Compound & System & Functional & Remark & Distance from the B solute to the nearest Si atom [Å] & q_Bader of the B solute [e] & Voronoi volume V_V of solute B [Å^3] \\
\hline
B substituting for Si at the Σ9 (221)[1-10] symmetric tilt grain boundary in diamond-cubic Si & most stable site, charge 0, one solute atom per 1.33 nm² & r²SCAN & a carrier is delocalized, so it depends on the cell's size & 2.03 & -1.74 & 14.2 \\